When TaNbRh2In in Cmcm is calculated with HSE06, the density of states within about 0.4 eV of the Fermi level is 0.443 states/eV per atom, the shear modulus (Hill average) is 60.06 GPa, the Young's modulus (Hill average) is 162.0 GPa, the highest zone-centre vibration of the computed cell is 264.8 cm⁻¹, the energy of mixing from Ta2Rh2In and Nb2Rh2In in the I4/mmm structure is -1.166 meV/atom and the Poisson's ratio (Hill average) is 0.349.